Crystal, Symmetry, Theory, E_hull [meV atom⁻¹], Cohesive energy (E_coh) [eV per atom], Density ρ [g/cm^3]
C9H10ClNO, P-1, r2SCAN+rVV10, 232, 4.79, 1.48